Formula & Symmetry & System & Method & Remark & log₁₀ K$_{eq}$ for the pairing reaction X + Y ⇌ XY at 100 °C (dilute limit, concentrations normalized per host atom) & log₁₀ K$_{eq}$ for the pairing reaction X + Y ⇌ XY at 400 °C (dilute limit, concentrations normalized per host atom) \\
\hline
molybdenum (Mo) & Im-3m, cubic & interstitial O paired with Ru substituting for Mo, 108-atom host supercell & r²SCAN & not checked against measurements; the interaction reaches far, so further shells and periodic images may matter; only an order of magnitude, with no vibrational entropy & 4.0 & 2.8 \\